Simulation summary

formula  theory  remark  result
non-crystalline Ge29As40Te31  r²SCAN+rVV10  a learned potential made the glass  mass density 5.224 g/cm3; tensile modulus 30.7 GPa; average atomic coordination 3.00; average distance between bonded atoms 2.559 Å; formation energy per atom 0.0873 eV per atom
non-crystalline As20Sb40Te40  r²SCAN+rVV10  a learned potential made the glass  mass density 5.831 g/cm3; tensile modulus 24.7 GPa; average atomic coordination 2.76; average distance between bonded atoms 2.810 Å; formation energy per atom 0.0546 eV per atom
non-crystalline 25.2La2O3·18.7Sc2O3·33.1TiO2·23ZrO2  r²SCAN+rVV10  a learned potential made the glass  mass density 5.086 g/cm3; tensile modulus 105 GPa; average coordination number of the cations 6.28; average distance between bonded atoms 2.236 Å; formation energy per atom -3.68 eV per atom
non-crystalline 60.8SnO2·17Ga2O3·22.2MgO  r²SCAN+rVV10  a learned potential made the glass  mass density 5.764 g/cm3; tensile modulus 122 GPa; average coordination number of the cations 5.37; average distance between bonded atoms 2.024 Å; formation energy per atom -1.99 eV per atom
non-crystalline Ge48Se52  r²SCAN+rVV10  a learned potential made the glass  mass density 4.746 g/cm3; tensile modulus 29.4 GPa; average atomic coordination 2.96; average distance between bonded atoms 2.491 Å; formation energy per atom -0.134 eV per atom
non-crystalline 71SnO2·29ZnO  r²SCAN+rVV10  a learned potential made the glass  mass density 6.420 g/cm3; tensile modulus 123 GPa; average coordination number of the cations 5.53; average distance between bonded atoms 2.055 Å; formation energy per atom -1.72 eV per atom
amorphous Zr71Ti14Al9Hf6 oxide  r²SCAN+rVV10  a learned potential made the glass  mass density 5.478 g/cm3; tensile modulus 142 GPa; average coordination number of the cations 6.36; average distance between bonded atoms 2.092 Å; formation energy per atom -3.59 eV per atom
non-crystalline 48.1In2O3·37Ga2O3·14.8ZnO  r²SCAN+rVV10  a learned potential made the glass  mass density 6.158 g/cm3; tensile modulus 105 GPa; average coordination number of the cations 5.01; average distance between bonded atoms 2.046 Å; formation energy per atom -1.85 eV per atom